With r2SCAN+rVV10, we obtain for Sc-doped wurtzite GaN with Sc on 50% of cation sites, confined to alternate (0001) planes (no applied stress or strain, modeled with a Ga24Sc24N48 cell) (remark: not checked against measurements) an electromechanical coupling kt² of 10.0 %.